kesterite Cu2ZnSnO4; DFT (PBE); formation energy: -0.84 eV per atom
FeSbAs (Pmn2_1, no. 31), (001) in-plane biaxial strain of +0.5%; PET-OMAD-S (machine-learned potential) (remark: without LO-TO splitting); maximum zone-center phonon frequency (no LO-TO splitting): 304 1/cm